[PBEsol] monoclinic ScInAlN3 in Cm, #8: mean separation ⟨d⟩ between aluminum and its 5 closest neighbors = 2.100 Å
[PBEsol] monoclinic ordered Al1.5Ga0.5O3 in Pm, #6: mean separation ⟨d⟩ between aluminum and its 5 closest neighbors = 1.878 Å, mean separation ⟨d⟩ between gallium and its 5 closest neighbors = 2.035 Å
[PBEsol] Y3In2Al3N8 in Cm: mean separation ⟨d⟩ between aluminum and its 5 closest neighbors = 2.136 Å
[PBEsol] monoclinic LaAlO3 in C2/m, #12: mean separation ⟨d⟩ between aluminum and its 5 closest neighbors = 1.899 Å